the study of a defect (r2SCAN, against HSE06's band edges) predicts that a H interstitial defect in BAs (R3m, rhombohedral) has a defect formation energy for a midgap Fermi level, minimized over the allowed atomic chemical potentials of 3.09 eV.
r2SCAN meta-GGA predicts that LiMnNiSn (F-43m) has a maximum atomic magnetic moment μ_max of 3.91 μ_B, a μ_0M_s of 0.83 T, a magnitude of the spin polarization at the Fermi level of 28 % and an energy advantage of parallel spin alignment over the best alternative arrangement of 148 meV per magnetic atom.
r2SCAN meta-GGA predicts that Rb2Hf2O5 (C2/m, monoclinic) has a density of 5.88 g/cm³, an energy above the convex hull of competing phases of 67 meV per atom and a cohesion energy of 6.17 eV per atom.
r2SCAN meta-GGA predicts that Ba4Ga3TcO12 (Im-3m, cubic) has a shear elastic modulus of 82 GPa and a Young's modulus of elasticity of 208 GPa.
r2SCAN meta-GGA gives Ti2AuB (Cmcm, orthorhombic) a density of 9.22 g/cm³, an energy above the convex hull of competing phases of 48 meV per atom, a cohesion energy of 5.39 eV per atom and a N(EF) of 0.50 per eV per atom.
r2SCAN meta-GGA predicts that Cs3YIr2Te6 (C2/m, monoclinic) has a bulk modulus of 39 GPa.
DD-RSH-CAM with spin-orbit coupling predicts that NaLaTi2O6 (Pmc21, orthorhombic) has an offset of the lowest direct gap above the band gap calculated with DD-RSH-CAM of 0.05 eV.
r2SCAN+rVV10 gives TiTa2Si6 (P6222, hexagonal) an average volume per atom of 14.2 Å^3/atom.
r2SCAN+rVV10 gives a (102) slab of ZnAu2SiS4 (P-42c, tetragonal) (remark: perhaps lowered by a distortion) a surface formation energy of 0.40 J m⁻².
r2SCAN meta-GGA predicts that NaZr6C2 (P-3m1) has a density of 5.35 g/cm³, an energy above the convex hull of competing phases of 78 meV per atom, a cohesion energy of 6.02 eV per atom and a N(EF) of 0.51 per eV per atom.
RPBE gives a (10-11) slab of Sr2LaPt2 (R-3, rhombohedral) a RPBE molecular adsorption energy of N2 of -0.39 eV.
r2SCAN meta-GGA predicts that Ga3RhO6 (C2/m, monoclinic) has an E_f of -1.77 eV per atom.